Simulation summary

| formula | symmetry | functional | N(EF) including spin-orbit coupling [per eV per atom] | atomization energy per atom with SOC [eV per atom] |
|---|---|---|---|---|
| tetragonal TaMnNi6 | No. 123 | DFT-r2SCAN | 0.55 | 5.03 |